Simulation summary

When a free-standing (110) film of 8 cation layers cut from polar orthorhombic (Pca21) Hf0.5Zr0.5O2 (polar axis c, Hf and Zr in alternate planes, at -1.5% biaxial strain, bare) is calculated with r2SCAN+rVV10 (remark: not checked against measurements), the bulk-normalized polar displacement at the slab center (component along the bulk polarization) is 96 %, the size of the in-plane polar shift between the cation and anion sublattices in the middle of the film is 0.292 angstrom and the magnitude of the relative cation–anion displacement along the surface normal in the middle of the slab is 0.000 angstrom.